Ta3TiC2Sn2 [P3m1], (11-20) surface, 6.4 Å film / PBEsol / electron work function: 4.12 eV
tetragonal YCuAs2 [No. 139], (100) surface plane, 5.8 Å thin film / GAM / electron work function: 4.28 eV
TaRh, (001) film, about 11 Å thick ({0001} on the underlying hexagonal axes), with Ir for the outermost Rh / PBEsol (remark: doubtful: the cells may differ in a second way, such as a distortion that only some of them made, so their differences needn't come from the stated change) / mean density of states in a window of roughly ±0.2 eV centred on E_F: 0.682 states/eV per atom
ScNiZn4 [Pmma], W substituting for Sc, 1 in 4 / r2SCAN / mean density of states in a window of roughly ±0.4 eV centred on E_F: 0.411 states/eV per atom
tetragonal Fe2NiAl3 [No. 123], Zn incorporated on the Al sublattice (ZnAl) (next to 6 Al, 4 Fe and 4 Ni), substituted fraction x = 1/12 / r2SCAN / mean density of states in a window of roughly ±0.4 eV centred on E_F: 0.669 states/eV per atom / electron spin polarization in an energy window around E_F: -48.38 % / total spin moment m_s of the cell: 5.085 Bohr magnetons / maximum local spin moment: 1.129 Bohr magnetons
tetragonal BiTeS2O [No. 129] / r2SCAN-L / mean density of states in a window of roughly ±0.2 eV centred on E_F: 0.170 states/eV per atom
tetragonal Mn5FeNi4 [No. 83], neutral Mn on the Ni site (MnNi), 30 atoms/cell / r2SCAN+rVV10 / total spin moment m_s of the cell: 75.95 Bohr magnetons / maximum local spin moment: 3.753 Bohr magnetons
cubic BaSrHgSn [No. 216], neutral Hg vacancy (VHg), 32-atom supercell, referenced to the pure elements / r2SCAN+rVV10 / E_form: 0.75 eV